Computed values

Compound, Space group, Case, Theory, Result
orthorhombic Nb3Ta2C5, Immm, -, DFT (PBEsol), volume 11.0 Å³ per atom
Y2AlN3, Immm, -, DFT (PBEsol), volume 12.5 Å³ per atom
trigonal Sc2YN3, P-3m1, -, CHGNet 0.3.0 (machine-learned potential), volume 12.7 Å³ per atom
WReS4, P-6m2, on the lattice of WReSe4, rev-vdW-DF2, density of states within about 0.2 eV of the Fermi energy 0.432 states/eV per atom
rhombohedral NbTaCu2O6, R-3, -, PW91, CBM effective mass 0.55 m_e
rhombohedral Ge3SiO8, R-3, "+2.4% (0001) biaxial strain, out-of-plane dimension fixed", DFT-LDA, calculated minimum vertical band gap 1.071 eV
NaCsGeF6, F-43m, on the lattice of NaTlGeF6, PET-MAD-S 1.6 (machine-learned potential), minimum optical phonon frequency ω_min at the Γ point (imaginary modes negative) 108.4 cm^-1
trigonal Na2BaS2, P-3m1, lattice parameters set to BaAg2S2 values, DFT (PBE), CBM effective mass 0.65 m_e
γ-dinickel orthosilicate, -, ferromagnetically ordered, HSEsol, net spin moment 0.57 Bohr magnetons per atom
Ge2SiC, Pmm2, -, rSCAN, density of states within about 0.2 eV of the Fermi energy 0.139 states/eV per atom
B2 MgRh, -, -, DFT (PBEsol), Poisson's ratio (Hill) 0.287; polycrystalline P-wave velocity 5.458 km/s; polycrystalline shear wave velocity 2.982 km/s; ΘD (elastic) 404.5 K
rhombohedral Al2YLaO6, R32, -0.5% [0001] uniaxial strain, DFT (PBE), lattice parameter a 5.375 Å; c-axis lattice parameter 12.95 Å; density ρ 5.806 g/cm3; average distance from each atom to its closest neighbor 2.004 Å; minimum distance from Al to its nearest neighbors 1.908 Å; d_max from Al to its first coordination shell 1.933 Å